r²SCAN on HSE06 geometries gives a defect pair of a missing oxygen atom and a scandium substitutional on hafnium (VO–ScHf) in monoclinic hafnium oxide (space group P2₁/c) (charge +2, spin 1/2, on the O site with 3 Hf at a mean 2.08 Å, about C1 symmetry, nucleus: O with 2 Hf at 2.04 to 2.16 Å and 1 Sc at 2.10 Å, 2.53 Å from the atom with the most spin) a ¹⁷O quadrupole coupling constant of 1.98 MHz and a Voronoi spin population of the atom of 0.138 electrons.